Bi4Se5S in C2/m was studied in r2SCAN with spin–orbit coupling (remark: The undoped crystal's own electrons and holes change the coefficient by 10 μV/K or more up to 10²⁰ per cm³ at 300 K, up to 10²¹ at 600 K and up to 10²¹ at 900 K, and the second set's often at heavier doping and lower temperature too. Those values, of which some even have their sign reversed, hang on the overlap, and on giving electrons and holes the same relaxation time. r2SCAN can close a real gap. HSE06 gives these bands a gap of 0.07 eV), where its undoped electrical conductivity over relaxation time along the third principal axis at room temperature equals 0.98 ×10¹⁸ per Ω m s, its undoped electrical conductivity over relaxation time along the third principal axis at 600 K equals 1.8 ×10¹⁸ per Ω m s and its undoped electrical conductivity over relaxation time along the third principal axis at 900 K equals 2.9 ×10¹⁸ per Ω m s.
Nb2C in P-3m1 was studied in r2SCAN with spin–orbit coupling (remark: The undoped crystal's own electrons and holes change the coefficient by 10 μV/K or more up to 10²¹ per cm³ at 300 K, up to 10²¹ at 600 K and up to 10²¹ at 900 K, and the second set's often at heavier doping and lower temperature too. Those values, of which some even have their sign reversed, hang on the overlap, and on giving electrons and holes the same relaxation time. r2SCAN can close a real gap. HSE06 gives these bands no gap), where its intrinsic conductivity per unit relaxation time (σ/τ) at room temperature equals 180 ×10¹⁸ per Ω m s, its intrinsic conductivity per unit relaxation time (σ/τ) at T = 600 K equals 190 ×10¹⁸ per Ω m s and its intrinsic conductivity per unit relaxation time (σ/τ) at T = 900 K equals 210 ×10¹⁸ per Ω m s.